Calculated properties

compound & system & method & remark & Cu 2p3/2 binding energy (referenced to the Fermi level, calibrated to one measured line) [eV] & ΔE$_B$(Cu 2p3/2) relative to the substrate line [eV] & Cu 2p3/2 CLS in the initial-state approximation, relative to the substrate peak [eV] & Cu 2p3/2 final-state shift vs. the substrate line [eV] \\
\hline
adsorbate-free Cu(111) & surface Cu atom (bonded to 9 Cu, and to Ti of the adsorbate; level with the adsorbate-free surface's top heavy atom; Cu-Cu 2.46 to 2.54 Å, Cu-adsorbate Ti 2.61 Å; one of 2 alike) beside the adsorbed product of the step Ti(NMe2)3* → Ti(NMe2)2* + NMe2* (earlier: Ti(NMe2)4 dissociates at its bond to NMe2), surface concentration Γ = 1.14 nm⁻² & r²SCAN ΔSCF on r²SCAN+rVV10 geometries & its lab check passed, but had no case like this; the product may have lower forms & 932.81 & 0.00 & 0.14 & -0.14 \\